Within r²SCAN-D4//ωB97X-D3(BJ), the gas-phase abstraction WH2Cp2 + CH3 → WHCp2 + CH4 (remark: the same calculation in ωB97M-V missed its lab check on activation energies; strong spin-orbit coupling is left out) is found to have an activation enthalpy at 298 K (from separated reactants, doublet path) of 2.9 kJ/mol.

Within CCSD(T)//PBE0-D3(BJ), the gas-phase reaction SbH2(nPr) → SbH3 + propene (remark: not checked against measurements) is found to have an activation enthalpy at 298 K (one step) of 235.2 kJ/mol.

the gas-phase reaction MoO2Br2 + SiH(NH2)3 → MoH(O)(OSi(NH2)3)Br2 (second reactant: a molecular model of a hydride on nitride; surface modeled: silicon nitride) was studied in ωB97M-V//ωB97X-D3(BJ) (ωB97X-V for some structures) (remark: not checked against measurements; another of the model's groups binds in the highest saddle, which may lie too low), where its activation enthalpy at 298 K (from separated reactants, singlet path) equals 17.9 kJ/mol.

Within ωB97M-V//PBE0-D3(BJ), the gas-phase reaction SiH2Me2 + HF → SiH2MeF + CH4 (remark: not checked against measurements; the barrier from the reactants' complex may be much higher) is found to have an activation enthalpy at 298 K (one step, from separated reactants) of 139.6 kJ/mol, a Gibbs energy of activation at 298 K and 1 bar (one step, from separated reactants) of 180 kJ/mol, a Gibbs energy of activation at 500 K and 1 bar (one step, from separated reactants) of 208 kJ/mol and a Gibbs energy of activation at 700 K and 1 bar (one step, from separated reactants) of 236 kJ/mol.